{"formula": "H-terminated Ge(111) surface, one H atop each top Ge atom, after F substitution of 2.4 H nm⁻²", "case": "cell area 1.25 nm²", "xc": "r2SCAN+rVV10", "remark": "from a provisional projection", "⟨ICOHP⟩ of F–Ge bonds, added F bound to 1 Ge [eV]": -6.62, "⟨ICOBI⟩(F–Ge), added F, CN_Ge = 1": 0.65}